Simulation summary

Formula	Symmetry	System	Functional	Remark	Result	measured
the sixth transition state in the aqueous cleavage of the Si-O bond of Si(NH2)2(OH)-OSiH3 (a cluster model of silicon oxynitride) by water (helped by NH3)	-	3 further explicit waters, etchant at 1 mol/L, associative path; at this point: Si-O breaks	B3LYP-D4/C-PCM	-	Si–O distance to the leaving group 2.730 Å; magnitude of the imaginary vibrational frequency 105 1/cm	-
hydroxylated α-Al₂O₃(0001), with 15.3 bridging OH per nm²	-	reaction O-H* + TiI4 → O-TiI3* + HI (first ligand exchange), 1.37 nm² cell	rev-vdW-DF2//r2SCAN+rVV10	r2SCAN+rVV10 missed its lab check on barriers; a higher saddle may lie on the way	activation energy from the adsorbed state 1.41 eV; saddle-point energy relative to the reactant asymptote -0.14 eV; reverse barrier from an intermediate 1.33 eV; overall activation energy (maximum energy increase from any state to any later state, including desorption) 1.41 eV	-
Ta(110) whose terrace holds 0.8 F atoms per nm²	-	etch step *TaF + *F → TaF2(g) (the Ta is an adatom, and takes F from the terrace), 1.23 nm² cell	rev-vdW-DF2//r2SCAN+rVV10	not checked against measurements; a higher saddle may lie on the way; the open-shell product is less sure	overall energy barrier, desorption included (largest energy rise from any state to any later state) 5.16 eV	-
Sb at the coincidence-site interface joining Mo(001) to TiN(001)	-	one solute atom per 0.79 nm², matched at 8:9 surface cells, rotated by 45°, TiN strained by -0.7% and -0.7%	RPBE	the same calculation in r2SCAN missed its lab check; an idealized interface, with no sites tried inside the TiN	ΔW_sep per solute atom (Rice-Wang), solute on the TiN fracture surface, negative for embrittlement 0.96 eV	-
(100)-oriented anatase TiO₂/SiO₂ superlattice	-	2 and 2 cation planes in turn, stress-free, space group P2/m, the ideal anatase cell's axes	PBEsol on r2SCAN+rVV10 geometries	not checked against measurements	average Born effective charge of O along the a axis -2.18 e; average Born effective charge of O along the b axis -2.60 e; Born effective charge along c averaged over all O ions -2.22 e	-
amorphous In-Zn-O with In:Zn = 5:1	-	O atom (bonded to 3 In and 1 Zn at 2.04 to 2.36 Å), defect-free, quenched sample 4	DFT-r2SCAN	such values missed their lab check; a learned potential made the glass	¹⁷O quadrupolar coupling constant C_Q 1.96 MHz; quadrupolar asymmetry parameter η_Q 0.77	-
C	Fd-3m	B on C's site next to Ge on C's site, charge 0, spin 1/2, about C3v symmetry, nucleus: B with 3 C at 1.54 Å and 1 Ge at 1.86 Å, part of the defect and with the most spin	DD-PBE0 on HSE06 geometries	-	a_iso(¹¹B) 31.1 MHz; axial part b of the boron-11 hyperfine tensor (where A∥ = a + 2b) 25.3 MHz; ¹¹B quadrupolar coupling constant C_Q 2.10 MHz; N↑ − N↓ in the atom's Voronoi cell 0.284 electrons	-
interface-adjacent O vacancy for o-HfO₂(100) on a-Al₂O₃	-	0.1 Å into the amorphous Al2O3 from interface 2, at a site bonded to 2 Al + 2 Hf	DFT-HSE06	one site in one model	net magnetic moment (spin only) in charge state -2 0.00 Bohr magnetons; minimum aluminum–aluminum separation across the vacancy in the -2 charge state 2.76 Å	-
gaseous BH2(NH3)	-	name: amminedihydridoboron	binary-encounter-Bethe (BEB) theory on G0W0 levels//ωB97X-D3(BJ)	this method missed its lab check	maximum total electron-impact ionization cross section 7.05 Å²	-
3C-SiC	F-43m	Fe on Si's site, 3C polytype, charge +1, spin 1/2, about D2d symmetry, nucleus: Fe with 4 C at 1.89 to 1.90 Å, part of the defect and with the most spin	r2SCAN on HSE06 geometries	transition-metal guests' couplings missed their lab check; the ground state is unsure; may be spin-contaminated; the orbital term is left out, and may be large	⁵⁷Fe isotropic HFC constant -2.42 MHz; anisotropic ⁵⁷Fe hyperfine coupling constant b (A∥ = a + 2b) 17.8 MHz	-
ligand-cation channel of electron-impact ionization of AlCl₂(hmds) vapor, giving rearranged hmds⁺, neutral AlCl₂ and 2 e⁻	-	hmds: bis(trimethylsilyl)amido	PBE0-D3(BJ)//ωB97X-D3(BJ)	not checked against measurements	thermochemical threshold at 0 K 10.31 eV	-
amorphous Ga-Zn oxide (Ga:Zn = 1:5)	-	Zn atom (bonded to 4 O; 3.60 Å from the defect) at an O vacancy (charge +2; the missing O was bonded to 4 Zn; nearest metals Zn at 2.1 Å, Zn at 2.6 Å, Zn at 2.7 Å, Zn at 2.8 Å and Zn at 3.4 Å)	DFT-r2SCAN	such values missed their lab check; a learned potential made the glass	⁶⁷Zn quadrupolar coupling constant C_Q 8.4 MHz; quadrupolar asymmetry parameter η_Q 0.55	-
baddeleyite-type HfO₂	-	substitutional nitrogen impurity at the oxygen site paired with a substitutional tantalum impurity at the hafnium site, charge -1, spin 1/2, on the O site with 4 Hf at a mean 2.20 Å, about C1 symmetry, nucleus: O with 2 Hf at 2.01 to 2.14 Å and 1 Ta at 2.05 Å, 2.05 Å from the atom with the most spin	PBEsol on HSE06 geometries	-	¹⁷O Fermi contact term 3.82 MHz; ¹⁷O anisotropic hfi parameter (A∥ − a)/2 -3.42 MHz; ¹⁷O NQCC -1.63 MHz; N↑ − N↓ in the atom's Voronoi cell 0.044 electrons	-
MgF₂	P4₂/mnm	rutile-type structure, in tension along [001], other stresses relaxed	DFT-PBEsol	the same calculation in r2SCAN missed its lab check; in r2SCAN an instability sets in before the peak	ideal tensile strength σ_ideal at the first Cauchy stress maximum 22.3 GPa	-
(111) face of silicon capped with hydrogen atoms	-	neutral Te atom on Si's site, 1.15 nm² cell	RPBE//r2SCAN+rVV10	r2SCAN+rVV10 missed its lab check	segregation energy from layer 8 to the surface layer, negative if favorable 0.99 eV; segregation energy from the eighth atomic layer to the fourth atomic layer (negative if favourable) 0.00 eV; 8th-to-top-layer segregation energy including loss of the site's H as ½ H₂(g), negative if favoured -1.56 eV	-
AlN:Ca,Hf (8.33 and 8.33 cat%, respectively), layered hexagonal structure with the layers fixed flat	-	clamped to the wurtzite phase's (0001) plane at 0% biaxial strain, one quasi-random Al40Ca4Hf4N48 cell	DFT-PBEsol	not checked against measurements	a-axis length 3.210 Å; unit-cell dimension along the c axis 4.525 Å	-
Pt (553)	Fm3̄m	unreconstructed, vicinal to (111)	DFT-PBEsol	not checked against measurements	work function Φ 5.60 eV	Pt (Fm-3m): work function = 5.64 eV (polycrystal, photoelectric effect)
amorphous-phase Ga₂O₃	-	Ga atom (neighbours O at 1.77, 1.87, 1.88 and 1.89 Å; nearest metal Ga at 2.79 Å; 7.16 Å from the defect) at an O vacancy holding one H (charge 0; as H on metal; the missing O was bonded to 3 Ga; nearest metals Ga at 2.0 Å, Ga at 2.1 Å, Ga at 2.1 Å, Ga at 3.0 Å and Ga at 3.2 Å)	HSE06 on r2SCAN geometries	not checked against measurements; a learned potential made the glass; this method's Ga and In couplings were 30 to 70% too small in two measured radicals; the isotropic part lacks core polarization; this form is never the stable one in HSE06	⁶⁹Ga isotropic hyperfine coupling constant 36.5 MHz; smallest-magnitude ⁶⁹Ga A-tensor principal value 34.8 MHz; gallium-69 principal hyperfine parameter A of intermediate magnitude 35.1 MHz; ⁶⁹Ga hyperfine tensor eigenvalue of greatest magnitude 39.5 MHz	-
gaseous Cr(C2H4)(CO)5	-	name: pentacarbonyl(ethylene)chromium	ωB97X-D3(BJ)	-	minimum center–ligand bond length r(Cr–C) 1.873 Å; center-to-ligand d_max(Cr–C) 2.292 Å; smallest ∠(C–Cr–C) 87 degrees; largest carbon–chromium–carbon bond angle 177 degrees; smallest C-Cr-C2H4 angle 89 degrees; largest C-Cr-C2H4 angle 180 degrees	-
the first transition state in the aqueous cleavage of the Si-N bond of SiF2-NH in the ring SiF2NH(SiH2NH)3 (a cluster model of silicon nitride) by water	-	3 further explicit waters, in pure water, associative path; at this point: Si-O forms	ωB97M-V/SMD//B3LYP-D4	-	Wiberg index of the scissile Si–N bond to the leaving group 0.78; intrinsic atomic orbital (IAO) charge on the Si center 1.92 e; leaving N atom charge (IAO) -1.19 e; Wiberg bond order (WBO) of the forming silicon–oxygen bond 0.16	-
H-covered AlN(0001̄)	-	reaction GeH4(g) + H* → GeH3* + H2(g) (exchange with a surface group; the molecule's Ge atom gives one of its own H atoms to the leaving group, and takes the surface's) at a surface N atom, H on three top atoms in four, 1.00 nm² cell	HSE06-D3(BJ)//r2SCAN+rVV10	not checked against measurements; a lower path may exist	forward barrier relative to an intermediate 3.18 eV; saddle-point energy relative to the reactant asymptote 2.45 eV; reverse activation barrier E_a,r with respect to the adsorbed products 2.65 eV	-
transition state of the gas-phase protolysis Al(CH3CH(CH3)O)(CH3)2 + CH3CH2OH → Al(CH3CH(CH3)O)(CH3CH2O)(CH3) + CH4	-	singlet path	ωB97X-D3(BJ)	-	magnitude of the imaginary vibrational frequency 1296 1/cm; length of the additional Al-H bond between the two reactants 1.81 Å; Mayer bond order of the additional Al–H bond between the two reactants 0.14; net Hirshfeld charge on the first reactant moiety -0.04 e	-
Cd-substituted perovskite SrZrO₃ (1 Cd on Sr sites per 8 formula units)	-	stress-free, space group Pm	r2SCAN+rVV10	not checked against measurements	fraction of O character at the top of the valence band 0.96; fractional contribution of zirconium to the conduction band edge 0.84; fractional contribution of strontium to the conduction band edge 0.09; fractional contribution of oxygen to the conduction band edge 0.07	-
Ge dangling bond with two Ge and one Si back-bond near the SiO₂/Si₀.₂₅Ge₀.₇₅(001) interface, the Si₀.₂₅Ge₀.₇₅ relaxed	-	0.5 Å into the Si0.25Ge0.75 from interface 2, total charge +1, reaction: Ge-H → bare Ge + H in a nearby bond	DFT-r2SCAN	one path at one site in one model; the products have a lower arrangement; the same calculation in HSE06 missed its lab check	E_a,rev 0.67 eV	-
GaAs	-	arsenic-on-gallium antisite paired with a gallium vacancy, charge -2, spin 1/2, about Cs symmetry, nucleus: Ga with 4 As at 2.45 to 2.46 Å, 6.11 Å from the atom with the most spin, mean of 2 alike	DD-PBE0 on HSE06 geometries	-	N↑ − N↓ in the atom's Voronoi cell 0.009 electrons	-
a shorted capacitor of wurtzite Al0.67Sc0.33N (0001) between Pt(111) electrodes	-	8 cation planes thick, ordered alloy with zigzag chains of the rarer cation, fcc Pt strained to fit the film, single domain, with 1/3 F added for each outermost cation at its top interface, polarized away from the top interface	PBEsol on r2SCAN+rVV10 geometries	the same calculation in HSE06 missed its lab check; an interface reacted	Schottky barrier for electrons Φ_Bn (P away from the contact) 1.75 eV; electron injection barrier at the electrode to which the polarization points 1.86 eV; hole injection barrier at the electrode from which the polarization points away 1.11 eV; hole barrier height for polarization directed toward the interface 1.00 eV	-
gas-phase reaction Al(CH3)3 + Si(NH2)(OSiH3)3 → Al(NHSi(OSiH3)3)(CH3)2 + CH4	-	second reactant: a molecular model of an amino group on oxide; surface modeled: silicon oxynitride	ωB97X-D3(BJ)	the new group bends back onto the metal, which a surface may not allow	MBO of the newly formed Al–N bond in product 1 0.82	-
surface reaction cyclo[CH(O)CHCH₂CH₂CHCH](ads) → cyclo[CH(O)CHCHCH₂CHCH](ads) + H(ads) on Rh(100)	-	-	r2SCAN+rVV10//rev-vdW-DF2	not checked against measurements	reaction energy with each species adsorbed separately -0.60 eV	-
reaction Ti(N(CH3)2)3(Cp)* → Ti(CH3NCH2)(N(CH3)2)2(Cp)* + H* on Si-terminated C49-TiSi2(021) (axes a < c < b)	-	-	r2SCAN+rVV10//rev-vdW-DF2	the same calculation in rev-vdW-DF2 missed its lab check	activation energy from the adsorbed reactant 0.94 eV; apparent activation energy relative to the gas-phase reactant -0.46 eV	-
GaF₃(011̄2) slab with one more GaF₃ unit	-	added Ga atom (originally bonded to 6 F) carrying 3 HCOO (the surface has 3 F fewer), 2.01 nm² cell	r2SCAN+rVV10	a state is an ion pair, not a neutral adsorbed molecule; a state may be metastable	Bader charge on Ga 2.07 e; total Bader charge of the ligands -1.84 e; Δz(Ga), outward positive 0.84 Å; number of bonds anchoring the gallium atom to the surface that remain 0	-
SiO2 on GaN(1-100)	-	Si atom (bonded to 4 O at 1.59 to 1.85 Å; 2.7 Å from the defect's centre; 5.6 Å into the amorphous SiO2 from the interface) at an O vacancy (charge +2; 5.5 Å into the amorphous SiO2 from the interface) in a stack	r2SCAN ΔSCF on HSE06 geometries	atoms' shifts narrowly missed their lab check; one small model of the interface; the frozen core made Si's shifts 12% too large in test molecules	Si 2p core-level shift with respect to the mean binding energy in the interior of a-SiO₂ without the defect 2.56 eV	-
O interstitial near the Si₂N₂O–Si(001) interface	-	0.6 Å into the Si from interface 2, bonded to 2 Si at charge 0, bonded to 2 Si at charge -2	DFT-r2SCAN	one site in one model; shallow levels aren't counted; the defect moves or rebonds away from this site	equilibrium charge state for any Fermi level position in the Si gap 0.00 e	-